formula & symmetry & case & theory & remark & result \\
\hline
Zn2SiO5 & Cm & Cu substituting for Zn, 1 in 8 & r²SCAN & doubtful & calculated largest energy gap near the Fermi level 1.970 eV \\
Ga$_4$AlAs$_2$Sb$_3$ & Cm & Se$_{Sb}$ defect (site 3 of 3), 1/9 substitution & HSE06 & doubtful: it includes the strain energy of another functional's geometry & substitution energy 0.23 eV \\
(0001) Ta$_4$Nb$_3$ surface & R$\bar{3}$m & 13.2 Å thick film & r²SCAN & - & DOS within ~0.2 eV of E$_F$ 1.171 states/eV per atom \\
NaBrF2 & P63/mmc & I substituting for Br, 1 in 8 & PBEsol & - & substitution energy -0.30 eV \\